Calculated properties

formula, system, method, remark, result
amorphous indium-zinc oxide (1:3 In:Zn), "Zn atom (bonded to 4 O; 3.87 Å from the defect) at an O vacancy holding two H (charge +2; as one H on metal and a hydroxyl; the missing O was bonded to 3 In and 1 Zn; nearest metals Zn at 2.1 Å, In at 2.1 Å, In at 2.2 Å, In at 2.7 Å and Zn at 2.8 Å)", DFT (r2SCAN), such values missed their lab check; a learned potential made the glass, QCC C_Q for Zn-67 -18.3 MHz; quadrupolar asymmetry parameter η_Q 0.77
surface step CH3C(CH)CHC(CH2)CH2* + O* → CH3C(C)CHC(CH2)CH2* + OH* on the (10-15) face of ruthenium, -, r2SCAN+rVV10//rev-vdW-DF2, the same calculation in rev-vdW-DF2 missed its lab check, "E_TS − E_IS, with the reactants adsorbed separately as the initial state 1.10 eV"